When the reaction CH3C(CH)OH* → CH2C(CH)OH* + H* on Rh(111) is calculated with rev-vdW-DF2 (remark: not checked against measurements), the reaction energy (each species adsorbed separately) is -0.16 eV.
We ran PBE0-D3(BJ) on gaseous AlH3(NMe3) and found that its Al-H distance (centre to ligand) is 1.604 Å, its Al-N distance (centre to ligand) is 2.051 Å, its intrinsic atomic orbital charge on the central Al is 0.51 e and its Bader charge on the central Al is 2.27 e.
We ran r2SCAN on r2SCAN+rVV10 geometries on one triplet O2 molecule in organosilicate glass (SiCOH) in porous form (methyl:Si = 2:3, cell formula Si27C18O45H54) (at one cell's bottleneck, centred 2.79 Å from the nearest atom of the undisturbed glass, closest contact O to H 2.81 Å) (remark: not checked against measurements; the glass is a bond-switching model; the search can miss sites where the gas takes an electron or reacts; the top is approximate, as no saddle converged) and found that its barrier to permeation (highest point of the easiest path through the glass, relative to the free gas) is -0.04 eV and its barrier to diffusion (highest point of the easiest path through the glass, relative to the lowest site) is 0.05 eV.
We ran ωB97M-V/SMD//B3LYP-D4 on the aqueous In(OH)2(H2O)-OIn(OH)2(H2O) + F⁻ reaction (In–O cleavage, In2O3 cluster model) (3 further explicit waters, etchant at 1 mol/L, a path on which the metal first binds the new group) (remark: this method missed its lab check; includes the metal's uptake of water; the metal may hold too few waters; forms with a further bridge, which can be much lower, were left out) and found that its Gibbs energy of the reactant complex relative to the separated reactants (25 °C) is -16.7 kJ/mol, its Gibbs energy of the first transition state relative to the separated reactants (In-F forms, 25 °C) is 7.0 kJ/mol, its Gibbs energy of the intermediate relative to the separated reactants (with the bond whole and a new group other than water on the metal, 25 °C) is -33.0 kJ/mol, its Gibbs energy of the second transition state relative to the separated reactants (In-O breaks, 25 °C) is -2.1 kJ/mol and its Gibbs energy of the product complex relative to the separated reactants (25 °C) is -11.4 kJ/mol.
When an O atom (bonded to 1 In, 1 Ga and 1 Zn; 3.83 Å from the defect) at interstitial H (charge -1; as a hydroxyl; nearest metals Zn at 2.5 Å, Zn at 2.6 Å, In at 2.7 Å, In at 2.8 Å and Zn at 2.9 Å) in amorphous In-Ga-Zn oxide (In:Ga:Zn = 1:1:4) is calculated with r2SCAN meta-GGA (remark: not checked against measurements; a learned potential made the glass; it may ionize in a larger cell; metals trap two of the electrons, and in HSE06 such forms are almost never as stable as charge +1; without the cell's charged background, about 0.2 eV higher per unit of positive charge; with the core hole its sign may differ), the initial-state O 1s binding-energy shift (relative to its element's mean in the defect-free film) is -0.35 eV and the initial-state O 1s binding-energy shift (relative to the same atom without the defect) is 0.08 eV.
We ran transition-state theory on optB88-vdW//r2SCAN+rVV10 on the reaction C6H11* + H2 → C6H12 + H* at a full inhibitor layer of 3-hexyne (bound by hexyne + H* → C6H11*; 2.7 per nm²) on amorphous TiO2 with 4.1×10¹⁴ OH/cm² (1.46 nm² cell, gas at 10 Pa) (remark: r2SCAN+rVV10 missed its lab check on layers' densities and losses; one patch of a glass that a learned potential made; with estimated vibrations) and found that its log10 of the rate constant of the reaction from the adsorbed state in s⁻¹ (250 °C) is -19.8.
When the gas-phase dissociation HfCl2(OMe)2⁻ → HfCl2(OMe)⁻ + OCH3 is calculated with ωB97M-V//ωB97X-D3(BJ) (remark: not checked against measurements), the dissociation energy at 0 K is 4.41 eV.
We ran PBEsol + Boltzmann transport with a constant mean free path on SrIr2B2 (Fddd, no. 70) (r2SCAN structure, axes a < b < c) (remark: the same calculation in r2SCAN missed its lab check; the mean Hall coefficient's sign depends on the scattering that is assumed; so anisotropic that a polycrystal's value can lie far from the mean) and found that its ordinary weak-field Hall coefficient at 295 K (negative if electron-like) (field along a) is 23.7 ×10⁻¹⁰ m³/C, its ordinary weak-field Hall coefficient at 295 K (negative if electron-like) (field along b) is 2.40 ×10⁻¹⁰ m³/C, its ordinary weak-field Hall coefficient at 295 K (negative if electron-like) (field along c) is -7.26 ×10⁻¹⁰ m³/C and its ordinary weak-field Hall coefficient at 295 K (negative if electron-like) (averaged over directions) is 6.28 ×10⁻¹⁰ m³/C.
When an O atom (neighbours Ga at 1.83 Å (which has 3 O), Zn at 2.00 Å (4 O), Zn at 2.07 Å (4 O), Ga at 2.13 Å (5 O); 2.98 Å from the defect) at an O vacancy (charge +1; the missing O was bonded to 2 Ga and 1 Zn; nearest metals Ga at 1.7 Å, Ga at 1.7 Å, Zn at 2.2 Å, Zn at 2.7 Å and Zn at 3.6 Å) in amorphous Ga-Zn mixed oxide with a molar Ga-to-Zn ratio of 1:2 is calculated with r2SCAN meta-GGA (remark: a learned potential made the glass; this form is never the stable one in HSE06), the net s spin on the atom (in its PAW sphere) is 0.003 electrons and the net p spin on the atom (in its PAW sphere) is 0.072 electrons.
When the reaction HfCpCl3 → C5H4Cl3Hf* + H* (by C-H scission; HfCpCl3 = trichloro(cyclopentadienyl)hafnium) at a full inhibitor layer of aniline (bound by aniline → C6H6N* + ½ H2; 1.9 per nm²) on bare (0001) face of ruthenium (1.57 nm² cell, gas at 10 Pa) is calculated with transition-state theory on optB88-vdW//r2SCAN+rVV10 (remark: not checked against measurements; assumes that the H is carried off; with estimated vibrations), the log10 of the net rate per site in s⁻¹, ignoring competing reactions (150 °C) is -0.3, the log10 of the net rate per site in s⁻¹, ignoring competing reactions (250 °C) is 2.3 and the log10 of the net rate per site in s⁻¹, ignoring competing reactions (350 °C) is 3.8.
When one H2 molecule in densified amorphous SiO2 (at one cell's bottleneck, in a ring of 10 Si and 10 O atoms, centred 2.13 Å from the nearest atom of the undisturbed glass, closest contact H to O 2.19 Å, at the transition state) is calculated with r2SCAN+rVV10 (remark: the glass is a bond-switching model), the harmonic wavenumber of the guest with the glass held still (highest mode) is 4470 cm-1, the harmonic wavenumber of the guest with the glass held still (2nd highest mode) is 810 cm-1, the harmonic wavenumber of the guest with the glass held still (3rd highest mode) is 550 cm-1, the harmonic wavenumber of the guest with the glass held still (4th highest mode) is 430 cm-1 and the harmonic wavenumber of the guest with the glass held still (5th highest mode) is 160 cm-1.
We ran HSE06 hybrid DFT on a vacancy of N in beta-Si3N4 (P63/m) (on the N site with 3 Si neighbours at a mean 1.74 Å, net spin 1 μB at charge 0 and 0 μB at charge -1, in a metastable form at charge 0) (remark: from an extrapolated curve; such barriers missed their lab check, and real ones can be far lower) and found that its classical capture barrier from the configuration-coordinate curves (electron capture at charge 0) is 0.86 eV.
We ran PBE0-D3(BJ)//ωB97X-D3(BJ) on the gas-phase dissociation MoHCl4 → MoHCl3 + Cl (remark: not checked against measurements) and found that its bond dissociation energy at 0 K is 2.34 eV.
We ran r2SCAN+rVV10 on BF3 adsorbed on 4H-SiC(0001), with one H on each top Si atom (coverage 1.02 per nm², intact) and found that its shortest nonbonded distance from adsorbate B to surface H is 2.33 Å and its largest change in B-F bond length on adsorption is 0.003 Å.
When the reaction [CH3O]* + Ru(EtCp)2 → EtCp* + [CH3O]Ru(EtCp) (Ru(EtCp)2 = bis(ethylcyclopentadienyl)ruthenium) at a full inhibitor layer of trimethoxy(propyl)silane (bound by Si(nPr)(OMe)3 → SiC5H13O2* + CH3O*; 1.7 per nm²), less one molecule per cell, on clean TiN(100) surface (1.78 nm² cell, gas at 10 Pa) is calculated with transition-state theory on optB88-vdW//r2SCAN+rVV10 (remark: not checked against measurements; an unconfirmed saddle; its electronic state is in doubt; with estimated vibrations), the log10 of the net rate per site in s⁻¹, ignoring competing reactions (150 °C) is -22.7, the log10 of the net rate per site in s⁻¹, ignoring competing reactions (250 °C) is -17.8 and the log10 of the net rate per site in s⁻¹, ignoring competing reactions (350 °C) is -14.5.
We ran a collision-limit estimate on PBE0-D3(BJ) on the gas-phase reaction InMe2(NEtMe) → InMe(NEtMe) + Me (remark: not checked against measurements) and found that its log10 of an upper bound on the high-pressure rate constant in s⁻¹ (200 °C) is -10.5, its log10 of an upper bound on the high-pressure rate constant in s⁻¹ (300 °C) is -5.6 and its log10 of an upper bound on the high-pressure rate constant in s⁻¹ (400 °C) is -2.1.
When C adatom overlayer on Al/Ru-terminated RuAl(110) (1.01 nm² cell) is calculated with r2SCAN+rVV10//rev-vdW-DF2 (remark: not checked against measurements; the slab's lower magnetic state isn't used), the mean formation energy per adsorbate (1.0 per nm², against CH4(g) and H2(g)) is 1.28 eV, the mean formation energy per adsorbate (3.9 per nm², against CH4(g) and H2(g)) is 1.19 eV, the mean formation energy per adsorbate (4.9 per nm², against CH4(g) and H2(g)) is 1.47 eV, the mean formation energy per adsorbate (5.9 per nm², against CH4(g) and H2(g)) is 1.69 eV, the mean formation energy per adsorbate (7.9 per nm², against CH4(g) and H2(g)) is 1.95 eV and the mean formation energy per adsorbate (8.9 per nm², against CH4(g) and H2(g)) is 2.13 eV.
When initially bare amorphous-phase InGaZnO4 with 3.4 × 10¹⁴ S atoms/cm² incorporated in place of O (1.16 nm² cell) is calculated with r2SCAN+rVV10 (remark: from a provisional projection; one patch of a glass that a learned potential made), the mean ICOHP of the intact back bonds to O before the modification (surface Ga bonded to 1 S of the added atoms) is -5.49 eV and the mean ICOHP of the intact back bonds to O after the modification (surface Ga bonded to 1 S of the added atoms) is -5.48 eV.
When AlFI adsorbed on the Al/Co-terminated CoAl(110) surface is calculated with rev-vdW-DF2 (remark: this method missed its lab check; a bond is so stretched that an adsorbate may be little more than its pieces; some starts fell apart, so it may be short-lived), the formation energy (against Al(s), HF(g), HI(g) and H2(g)) is -4.80 eV.
When gaseous OsO3F⁺ (cation of: fluorotrioxoosmium) is calculated with ωB97M-V//ωB97X-D3(BJ), the ground-state spin multiplicity is 1.
We ran HSE06-D3(BJ)//r2SCAN+rVV10 on the reaction [C4H9O3P]H* + MoCl5 → [C4H9O3P]MoCl4* + HCl at a full inhibitor layer of butylphosphonic acid (bound by BuPO3H2 + OH* → PC4H10O3* + H2O; 1.4 per nm²) on native oxide of tungsten, modeled as amorphous WO3 with 4.1 OH per nm² (1.46 nm² cell) (remark: not checked against measurements; a chelated product may be lower; one patch of a glass that a learned potential made) and found that its reaction energy (from the separated reactants to the separated products) is 0.07 eV.
We ran r2SCAN meta-GGA on a Ga atom (neighbours O at 1.81, 1.84 and 1.91 Å; H at 1.59 Å; nearest metal Zn at 2.87 Å; 1.59 Å from the defect) at an O vacancy holding two H (charge 0; as two H on metals; the missing O was bonded to 2 Ga and 1 Zn; nearest metals Ga at 1.7 Å, Zn at 1.9 Å, Ga at 2.9 Å, Zn at 3.4 Å and Zn at 3.6 Å) in amorphous Ga-Zn oxide (Ga:Zn = 1:5) (remark: not checked against measurements; a learned potential made the glass; includes a lasting rearrangement of the glass; with the core hole its sign may differ) and found that its initial-state Ga 1s binding-energy shift (relative to its element's mean in the defect-free film) is 0.23 eV and its initial-state Ga 1s binding-energy shift (relative to the same atom without the defect) is 0.23 eV.
When the reaction SiCl3CH3* → SiCl2CH3* + Cl* on Si-terminated NiSi2(111) is calculated with RPBE//rev-vdW-DF2 (remark: the reactant is unbound in this method, so this means little), the activation barrier from the adsorbed reactant is 1.11 eV.
When the gas-phase dissociation GaMe2(OCH2CF3)⁻ → GaMe(OCH2CF3)⁻ + CH3 is calculated with ωB97M-V//ωB97X-D3(BJ) (remark: not checked against measurements), the dissociation energy at 0 K is 1.67 eV.